monoclinic HfO2, Ta_Hf–Ca_Hf pair, charge -1, atom: O with 1 Ta at 1.96 Å, 1 Hf at 2.01 Å and 1 Ca at 2.21 Å, 2.0 Å from the defect
functional: r2SCAN
ground-state Bader charge of O: -1.24 e
Δq_Bader(O) relative to the pristine bulk: 0.05 e

m-WO3(001), clean surface, etch step CCl4(g) → CCl3 (near the surface, with no covalent bond to it) + Cl (on 1 W), where the CCl3 is held as a cation (CCl4 breaking its C-Cl bond), 1.08 nm² cell
functional: HSE06-D3(BJ)//r2SCAN+rVV10
remark: not checked against measurements
adsorption energy E_ads prior to reaction, with negative values for exothermic adsorption: -0.60 eV
reaction energy from the separated reactants to the product: 0.65 eV

H-terminated InN(0001) apart from the reaction site, reaction H2(g) + C2H5* → H* + C2H6(g) (exchange with a surface group; the molecule's H atom bonds to the surface group's C atom, and the rest of the molecule stays on the surface) at a surface In atom, H on three top atoms in four, a neighbouring In bears H, 1.30 nm² cell
functional: transition-state theory on ωB97M-V//r2SCAN+rVV10
remark: not checked against measurements
log10 of the reaction rate per free site in s⁻¹ from the gas at 1 Torr and 400 °C: -4.3
log10 of the reaction rate per free site in s⁻¹ from the gas at 1 Torr and 550 °C: -2.9
log10 of the reaction rate per free site in s⁻¹ from the gas at 1 Torr and 700 °C: -1.9

cubic TiC in No. 225, N_i center, another low site, N takes a site of C and pushes that atom out, N next to 6 Ti and 1 C, host C displaced off the lattice sites, 0.17 Å from the nearest ideal C site
functional: PBEsol on rescaled r2SCAN geometries
remark: not checked against measurements; the lowest interstitial has a host atom off its site, which may take a high barrier to reach
energy relative to r2SCAN's most stable site (N next to 6 Ti, host C displaced off the lattice sites), without zero-point energy: 0.23 eV

periodic bulk crystal of MnCl2 in R-3m, etch reaction MnCl2(s) + NH3(g) → MnCl(NH2)(g) + HCl(g)
functional: ωB97M-V//r2SCAN+rVV10
remark: only r2SCAN+rVV10 has a lab check's verdict
energy change of the overall reaction per etched atom: 3.81 eV

monoclinic Ga2O3, Ge_Ga–Fe_Ga pair, in its lowest form at each charge
functional: r2SCAN
remark: the pair may not be bound; not checked against measurements
(2+/+) CTL above the VBM: 0.22 eV
∂(ε(+2/+1) − E_VBM)/∂P: 16 meV/GPa
∂(E_CBM − ε(+2/+1))/∂P: 29 meV/GPa

first-order saddle point on the gas-phase protolysis pathway from SnCl3I + HI to SnCl2I2 + HCl, singlet path
functional: ωB97X-D3(BJ)
imaginary frequency magnitude: 690 1/cm
Cl–I bond length (additional bond between the reactants): 3.28 Å
order of the additional chlorine-iodine bond between the two reacting species from Mayer analysis: 0.12
net charge of the first reactant fragment from Hirshfeld population analysis: -0.03 e

In-Ga-Zn oxide (amorphous, 1:1:2 metal atomic ratio), Zn atom (neighbours O at 1.99, 1.99 and 2.02 Å; H at 1.66 Å; nearest metal Zn at 2.66 Å; 1.66 Å from the defect) at an O vacancy holding one H (charge -1; as H on metal; the missing O was bonded to 2 Ga and 1 Zn; nearest metals Ga at 1.5 Å, Ga at 1.7 Å, Zn at 2.1 Å, Zn at 3.2 Å and Zn at 3.4 Å)
functional: LAK ΔSCF on r2SCAN geometries
remark: not checked against measurements; a learned potential made the glass; metals trap two of the electrons, and in HSE06 such forms are almost never as stable as charge +1; without the cell's charged background, about 0.2 eV higher per unit of positive charge
Zn 2p core-level shift (CLS) from the mean Zn binding energy in the pristine film: 0.10 eV

bilayer model 2 of a-SiO2 on top of a-InGaZnO4, O atom (bonded to 1 Zn at 1.93 Å and 2 In at 2.06 Å; 2.7 Å from the defect's centre; 2.8 Å into the amorphous InGaZnO4 from the interface) at a Ga vacancy with added H (charge -2; 1.1 Å into the amorphous InGaZnO4 from the interface) in a stack
functional: PBEsol ΔSCF on HSE06 geometries
remark: atoms' shifts narrowly missed their lab check; one small model of the interface; includes a wider rearrangement of the stack; atoms move off their sites
O 1s BE shift vs. the same atom without the defect: -0.57 eV
O 1s initial-state shift referenced to the same atom without the defect: -0.43 eV
contribution of final-state screening to the oxygen 1s XPS shift compared with the same atom without the defect: -0.14 eV

wurtzite AlN in P63mc, Mg on Al's site next to a vacancy of N, charge -1, spin 1/2, about Cs symmetry, nucleus: Al with 3 N at 1.90 to 1.94 Å, 3.12 Å from the atom with the most spin, mean of 2 alike
functional: PBEsol on HSE06 geometries
remark: the isotropic part lacks core polarization
isotropic component of the aluminum-27 hyperfine interaction: 91.0 MHz
axial part b of the aluminum-27 hyperfine interaction (A∥ = A_iso + 2b): 10.3 MHz

OSG network (SiCOH) of composition Si30C10O55H30 with a third as many CH3 groups as silicon atoms, reaction Si-O + HBr → Si-Br + H-O of one molecule with one Si-O bond, at one 1.65 Å bond picked for a low transition state, with the attacked Si bonded to 3 O and 1 C, and the leaving O to 2 Si at an angle of 122° to the bond, in the product
functional: r2SCAN+rVV10
remark: the glass is a bond-switching model
distance of the departing oxygen atom from the attacked silicon atom: 4.01 Å
Si(attacked)–Br(molecule) distance: 2.24 Å
internuclear distance r from the transferred H to the Br of the attacking molecule: 2.26 Å
distance of the transferred hydrogen atom from the leaving oxygen atom: 0.97 Å

single interstitial La atom in a-MgAl2O4, charge +3, mean over cells
functional: r2SCAN
remark: a learned potential made the glass
La Bader charge, initial configuration of migration: 2.21 e
total spin magnetic moment at the initial NEB endpoint: 0.0 μB
dNN(La) in the initial state of migration: 2.41 Å
strain energy of the glass in the initial state of migration: 4.50 eV